First-principles data

crystal & space group & system & method & remark & result \\
\hline
RuRhP & F$\bar{4}$3m & - & SCAN & doubtful: it includes the strain energy of another functional's geometry & formation energy per atom -0.59 eV atom⁻¹ \\
TaNb$_{2}$Cr$_{2}$N$_{5}$ & Imm2 & - & PBEsol+DMFT & - & maximum long-time d-shell magnetic moment in the paramagnetic phase 2.392 Bohr magnetons; largest instantaneous d-electron local moment 2.789 Bohr magnetons \\
Na$_{2}$MgZnF$_{6}$ & R3 & - & GW (G0W0@PBEsol) & - & calculated smallest direct gap 9.256 eV \\
In2Al2P3Sb & R3m & - & LAK & doubtful: it includes the strain energy of another functional's geometry & formation energy per atom -0.40 eV atom⁻¹ \\
WCu$_{5}$ & P$\bar{6}$2m & - & v2-sregTM & - & calculated E$_{gap}$ 0.00 eV \\
Co2Ni2GeSi & P4mm & - & DFT (r2SCAN) & - & magnetic moment per atom 0.30 μB per atom \\
ZnAs$_{2}$F$_{12}$ & P$\bar{1}$ & at 1.5 GPa & optB88-vdW & - & effective mass of electrons 0.74 mₑ \\
Ti$_{4}$O$_{4}$TeS$_{3}$ & I4mm & using the Zr$_{4}$O$_{4}$TeS$_{3}$ cell parameters & r²SCAN+D3(BJ) & - & average nearest-neighbor distance 2.317 Å; average distance from the Ti site to its 4 nearest neighbors 2.065 Å \\